Simulation summary

Formula, Symmetry, System, Method, Remark, Result, observed
Ni₂CuAgC₈N₈, Amm2, -, rev-vdW-DF2+U, doubtful: it includes the strain energy of another functional's geometry, energy of mixing from NiCuC4N4 and NiAgC4N4 in the Cmcm structure 9.422 meV/atom, -
Y3IrAg2, P-3m1, -, DFT-LDA, -, density of states within about 0.2 eV of the Fermi level 0.660 states/eV per atom, -
Zn2Hg4Se3S3, P1, -, HISS+SOC, -, computed smallest direct gap 1.269 eV, -
L21 TaCo₂Ga, -, "-3.6% biaxial strain in the (001) plane, other dimensions held", PET-OMat-S (machine-learned potential), without LO-TO splitting, highest zone-center phonon 243 cm-1, -
In₂B₂N₂SbAs, Cm, -, MS0, -, volume 16.1 Å³/atom, -
zinc platinum oxide (ZnPtO₃), R3c, -, MACE-MPA-0 (machine-learned potential), -, shear modulus (Hill average) 62.19 GPa; Young's modulus (Hill average) 168.1 GPa; elastic constant C11 297.0 GPa; elastic constant C12 167.1 GPa; elastic constant C13 148.8 GPa; elastic constant C33 211.5 GPa, -
strontium tin telluride (Sr₄SnTe₅), R3̄m, -, DD-RSH-CAM, -, computed smallest direct gap 2.203 eV, -
MgCu2PbTe4, I-42m, -, DFT-LDA, without LO-TO splitting, highest zone-center phonon 284 cm-1, -
intermetallic Ti₆Cd₂Cu, Fmmm, -, DFT (PBEsol), -, density of states within about 0.2 eV of the Fermi level 0.833 states/eV per atom, -
Ba2La4S5O3, Cm, -, DFT (PBEsol), -, electron effective mass 0.62 m_e, -
Tl₂LiAgThO₄, Cm, -, r2SCAN meta-GGA, -, hole mass (harmonic mean over directions) 0.773 m_e, -
intermetallic Ta₂NbW₃, Cmmm, -, HSE06 hybrid DFT, -, density of states within about 0.2 eV of the Fermi level 0.671 states/eV per atom, -
Sr₄N₂HI, R3̄m, -, PBE0+SOC, without LO-TO splitting, highest zone-center phonon 752 cm-1, -
BaAu₂SiSe₂Te₂, C2, -, r2SCAN meta-GGA, without LO-TO splitting, highest zone-center phonon 394 cm-1, -
cadmium(II) selenide, R3m, -, HSE06 hybrid DFT, -, lowest optical phonon at the zone centre (negative if imaginary) 25.89 cm⁻¹, -
Ga₃Al₂N₄As, Cm, -, MS1, -, density of states within about 0.2 eV of the Fermi level 0.035 states/eV per atom, -
titanium bismuth sulfide (TiBiS₂), P6̄m2, +3.6% shear strain between [11-20] and [0001], r2SCAN meta-GGA, -, mean distance to the nearest neighbour 2.553 Å; shortest distance from Bi to its first shell of neighbours 2.827 Å; longest distance from Bi to its first shell of neighbours 2.827 Å, -
Mg3ZnSe4, R-3m, -, RS-DDH, -, computed smallest direct gap 2.228 eV, -
intermetallic TiNbMoZn, P4mm, -1% uniaxial strain along [001], WC, -, density of states within about 0.2 eV of the Fermi level 0.843 states/eV per atom; mean Fermi velocity 2.862 10⁵ m/s, -
intermetallic Al₃Rh₂, P3̄m1, -, DFT-LDA, -, computed band gap 0.00 eV, -
cesium silver chloride (Cs₂AgCl₇), I4/mmm, +2.4% uniaxial strain along [001], DFT (PBEsol), without LO-TO splitting, highest zone-center phonon 356 cm-1, -
intermetallic ZrAgPdAu, Pmmm, on the lattice of ZrRhPdAu, HSE06 hybrid DFT, -, density of states within about 0.2 eV of the Fermi level 0.838 states/eV per atom; mean Fermi velocity 3.298 10⁵ m/s, -
Bi2Ti4O11, C2/m, -1% biaxial strain in the (001) plane, DD-r2SCANH, -, computed band gap 3.89 eV, "unstrained Bi2Ti4O11 (monoclinic, C2/c): optical gap 3.24 eV (powder, UV-Vis diffuse reflectance)"
Rb2CsIrCl6, I4/m, -, HSE06 hybrid DFT, -, computed smallest direct gap 3.788 eV, -